DFT results

When RbTl2InBr4 [P2/m] is calculated with LDA (remark: doubtful: it includes the strain energy of another functional's geometry), the energy of formation is -1.21 eV/atom. We ran rVV10 on SnGe7As8Se8 [P2] and found that its volume is 27.1 Å³/atom. When BaAuSiGe2 [I4mm] is calculated with r2SCAN, the phonon-limited resistivity at 300 K is 20.3 μΩ cm. We ran r²SCAN+D3(BJ) on In4Se5S [Cm] (+2.4% uniaxial strain along [010]) (remark: without LO-TO splitting) and found that its top optical phonon is 289 cm-1. We ran r2SCAN on Sn2Si4GeC [Cmm2] and found that its volume is 20.7 Å³/atom. When Cs2InGaSe4 [C2] is calculated with PBEsol+D3(BJ), the volume is 31.8 Å³/atom. When ScZrRu2 [Fm-3m] is calculated with PET-OMAD-S (machine-learned potential), the longitudinal speed of sound in a polycrystal is 5.434 km/s, the transverse speed of sound in a polycrystal is 2.834 km/s and the elastic Debye temperature is 372.5 K. We ran PET-OMat-S (machine-learned potential) on Mn2W [C2/m] and found that its volume is 13.0 Å³/atom.